Formula	Symmetry	Functional	Result
GaNi₆Nb	P4/mmm	r²SCAN	bulk resistivity times mean free path along the axis where the product is largest 40.2 ×10⁻¹⁶ Ω m²
MnSrF₆	Fm3̄m	HSE06	theoretical minimum direct band gap 5.80 eV
TiInF₆	P1̄	r²SCAN+U	closest Ti–F contact distance 1.96 Å; closest In–F contact distance 2.07 Å
HgYTlS₃	Cmcm	r²SCAN+rVV10	in-plane conduction-band effective mass 0.38 m_e; electron density-of-states effective mass 2.4 m_e; 300 K effective density of conduction-band states NC 9.6e+19 cm^-3; splitting between the lowest and second-lowest conduction bands 0.00 eV; hole effective mass 1.3 m_e; in-plane hole mass 1.4 m_e
Pb3Ho2Sn3S12	Pmc21	r²SCAN	C44 30.4 GPa; C55 32.2 GPa; C66 38.7 GPa
GaAu₂MgCa	I4̄m2	r²SCAN	width of the hyperbolic region 0.00 eV; interband ε2 averaged over 800–2500 nm 38
barium nickel tantalate (Ba₃NiTa₂O₉)	P3̄m1	r²SCAN+U	average Bader volume of Ba 21.2 Å³; average Bader volume of Ni 9.0 Å³; average Bader volume of Ta 8.9 Å³; average Bader volume of O 12.6 Å³
Ag₆CaO₈	Fm3̄m	r²SCAN	average Bader volume of Ag 20.5 Å³; average Bader volume of Ca 11.3 Å³; average Bader volume of O 12.4 Å³